According to DD-r²SCAN, substitutional nickel on the magnesium site (Ni$_\text{Mg}$) in periclase (MgO) (total spin moment of 1 μB in the +1 charge state and 2 μB in the 0 charge state) (remark: the carrier changes its orbital on the way; from an extrapolated curve; such barriers missed their lab check, and real ones can be far lower) has a classical capture barrier from the configuration-coordinate curves (hole capture at charge 0) of 0.00 eV.
According to HISS, substitutional osmium on the titanium site (Os$_\text{Ti}$) in rutile TiO$_2$ in P4$_2$/mnm (total spin moment of 2 μB in the +2 charge state and 3 μB in the +1 charge state) (remark: the carrier changes its orbital on the way; depends on the cell's size; such barriers missed their lab check, and real ones can be far lower) has a classical capture barrier from the configuration-coordinate curves (electron capture at charge +2) of 0.71 eV and a Marcus capture barrier (electron capture at charge +2) of 0.81 eV.
According to DD-r²SCAN, substitutional silver on the silicon site (Ag$_\text{Si}$) in alpha-quartz SiO$_2$ (total spin moment of 2 μB in the +1 charge state and 1 μB in the 0 charge state) (remark: the same atoms are lower as another defect; a real capture probably passes through an excited state; the carrier changes its orbital on the way; from an extrapolated curve; such barriers missed their lab check, and real ones can be far lower) has a classical capture barrier from the configuration-coordinate curves (hole capture at charge 0) of 1.21 eV.
According to r²SCAN, the complex formed by antisite zinc on the gallium sublattice and substitutional tin on the gallium site (Zn$_\text{Ga}$–Sn$_\text{Ga}$) in InGaZnO$_4$ (indium gallium zinc oxide) in P2/m (no cation disorder, net spin moment per supercell 1 μB in charge state +1 and 0 μB in charge state 0) (remark: one charge would lose its carrier to a band; depends on the cell's size; such barriers missed their lab check, and real ones can be far lower) has a classical capture barrier from the configuration-coordinate curves (electron capture at charge +1) of 1.44 eV and a classical capture barrier from the configuration-coordinate curves (hole capture at charge 0) of 0.13 eV.